DFT results

Sn4S2SeTe (C2/m, #12) was studied in HSE06 (remark: doubtful: it includes the strain energy of another functional's geometry), where its energy of formation equals -0.32 eV per atom. Within rev-vdW-DF2, Ru2CuAl (P4/mmm, #123) is found to have a density of states within about 0.2 eV of the Fermi level of 0.801 states/eV per atom. CaSc2Se4 (I422, #97) was studied in HSE06, where its calculated band gap equals 2.16 eV. Within HSE06, Cu2ZnGeTe4 (I-4, #82) (+1% biaxial strain parallel to (110)) is found to have a calculated smallest direct gap of 0.784 eV, an energy relative to the unstrained cell of 1.725 meV/atom and a mean in-plane stress, positive in tension of 0.996 GPa.